| crystal | system | method | remark | D(0 K) [eV] |
|---|---|---|---|---|
| gas-phase elimination of an atomic chlorine anion from Ta(CF₃)Cl₄⁻ to leave Ta(CF₃)Cl₃ | - | ωB97M-V//ωB97X-D3(BJ) | not checked against measurements | 2.97 |
| gas-phase elimination of an atomic iodine anion from PI₂⁻ to leave PI | - | ωB97M-V//ωB97X-D3(BJ) | not checked against measurements | 1.17 |
| gas-phase dissociation Ti(NH2)3(NMe2)⁺ → Ti(NH2)3⁺ + NMe2 | - | ωB97M-V//ωB97X-D3(BJ) | not checked against measurements | 2.37 |
| gas-phase dissociation LaCl3(NCMe)⁺ → LaCl2(NCMe)⁺ + Cl | NCMe: acetonitrile | ωB97M-V//ωB97X-D3(BJ) | not checked against measurements | 1.07 |
| gas-phase dissociation AsH(vinyl)⁻ → AsH + C2H3⁻ | - | ωB97M-V//ωB97X-D3(BJ) | not checked against measurements | 3.54 |
| gas-phase elimination of the SiH₃⁻ anion from AsH(SiH₃)⁻ to leave AsH | - | ωB97M-V//ωB97X-D3(BJ) | not checked against measurements | 2.90 |
| gas-phase dissociation CoCl2(py)⁻ → CoCl2⁻ + pyridine | py: pyridine | ωB97M-V//ωB97X-D3(BJ) | not checked against measurements | 0.19 |
| gas-phase elimination of an atomic bromine anion from WOBr₂⁻ to leave WOBr | - | ωB97M-V//ωB97X-D3(BJ) | not checked against measurements | 2.82 |
| GaI⁻ formation by gas-phase elimination of atomic O from GaOI⁻ | - | ωB97M-V//ωB97X-D3(BJ) | not checked against measurements | 4.51 |
| gas-phase dissociation CF3OCF=CF2⁺ → CF3O⁺ (much stretched) + C2F3 | parent molecule: perfluoro(methyl vinyl ether) | ωB97M-V//ωB97X-D3(BJ) | not checked against measurements; DFT may falsely share the charge between the ion's pieces | 8.18 |
| GaH⁺ formation via neutral loss of NH₂ from GaH(NH₂)⁺ in the gas phase | - | ωB97M-V//ωB97X-D3(BJ) | not checked against measurements | 3.81 |
| gas-phase dissociation Ir(MeCp)(C4H6)⁻ (rearranged) → Ir(C4H6) + MeCp⁻ | ligand: butadiene | ωB97M-V//ωB97X-D3(BJ) | not checked against measurements; the ion is at best metastable | 3.21 |